DFT results

Formula; Symmetry; System; Method; Remark; Result
Fe5Ni6Ge; Immm; -; DFT (PBEsol); -; total magnetic moment per atom 1.29 Bohr magnetons per atom
NaO2Cl (100) surface; C2/c; 8.7 Å film; HSE12; -; computed direct band gap 5.211 eV
SrV2O6; C2/m; (010) surface, 5.4 Å film; DFT (PBEsol); -; E_vac − E_CBM 4.34 eV
Sr5Ge3; I4/mcm; In substituting for Ge (8-fold site), 1 in 12; DFT (r2SCAN); -; D(E) averaged from about 0.4 eV below to about 0.4 eV above EF 0.568 states/eV per atom
Ru3RhAl4; P4/mmm; -; hybrid DFT (HSE06); doubtful; D(E) averaged from about 0.4 eV below to about 0.4 eV above EF 0.446 states/eV per atom
BaThP2O8; C2/c; phosphorus-site tin (Sn_P), 1 in 8; r2SCAN+D3(BJ)-ATM; -; "total spin moment ms of the cell 1 μ_B; maximum atom-resolved spin moment 0.702 μ_B"
Ta2NbMo13; P4/mmm; -; MACE-MPA-0 (machine-learned potential); -; "GH 106.3 GPa; polycrystalline Young's modulus (Hill) 285.8 GPa; E_mix (ref. Nb3Mo13 and Ta3Mo13, both Pm-3m) 0.167 meV/atom; Poisson's ratio from the Hill-averaged bulk and shear moduli 0.344; polycrystalline longitudinal elastic wave velocity vl 6.390 km s⁻¹; polycrystalline transverse sound velocity 3.115 km s⁻¹"
Au4In7Bi; P-43m; neutral vacant indium site (Va_In) (site 3 of 3), 24-atom cell, from the pure elements; AM05; doubtful: it includes the strain energy of another functional's geometry; defect formation enthalpy ΔHf 1.37 eV
UCr6P4; P-6m2; neutral Cr-on-P antisite (9-fold site), 33-atom cell; r2SCAN+rVV10; -; D(E) averaged from about 0.4 eV below to about 0.4 eV above EF 1.042 states/eV per atom
HfMn8Al3; P3m1; In substituting for Al (next to 3 Al, 1 Hf and 12 Mn), 1 in 9; DFT (r2SCAN); doubtful: the cells may be in different spin or electronic states, so their differences needn't come from the stated change; "D(E) averaged from about 0.4 eV below to about 0.4 eV above EF 0.648 states/eV per atom; spin polarisation in the vicinity of the Fermi level -27.21 %; total spin moment ms of the cell 84.27 μ_B; maximum atom-resolved spin moment 3.860 μ_B"
NbRh8 (110) surface; I4/mmm; 11.4 Å film; DFT (r2SCAN); -; "mean nearest-neighbour (NN) spacing 2.665 angstrom; film thickness measured between the outermost atomic centers 9.448 angstrom; shortest interatomic distance 2.651 angstrom"
La2Zn2SiGe; C2221; -; WC; doubtful: it includes the strain energy of another functional's geometry; E_mix (ref. LaZnSi and LaZnGe, both I-4m2) 1.229 meV/atom
ScNiAlO4; Imma; -; N12; not the ground state; maximum atom-resolved spin moment 1.481 μ_B
γ-manganese dioxide (001) surface; C2/m; 6.0 Å film; HISS; not the ground state; total magnetic moment per atom 1.00 Bohr magnetons per atom
manganese disulfide; R-3m; -; r2SCAN+rVV10; -; total magnetic moment per atom 1.00 Bohr magnetons per atom
pyrite-type GeN2 (110) surface; -; 5.0 Å film; hybrid DFT (HSE06); -; work function φ 5.00 eV